Computed values

Within GGA-PBEsol, the band of the symmetric stretch of H bonded to two Si (one mode per cell) at the reacting site after the step Si2H6(g) → Si2H5* + H* (at the two atoms of one dimer (bare Si and bare Ge)) on silicon (001) (clean, 2x1 reconstruction) (2.4 nm² cell) (remark: not checked against measurements; the product may have lower forms; rough, from few k-points) is found to have an IR intensity per cell summed over both in-plane directions of 36 km/mol.
The band of the bend of OH bonded to Si (mixed with the Si-O stretch of OH bonded to Si; the lower in wavenumber of 2 such; one mode per cell) on amorphous SiO$_{2}$ after drying (1.4 free OH/nm², with strained, exposed Si) (1.5 nm² cell) was studied in rev-vdW-DF2 (remark: not checked against measurements; one small patch, and a learned potential made the glass), where its out-of-plane IR intensity per cell equals 3.2 km/mol.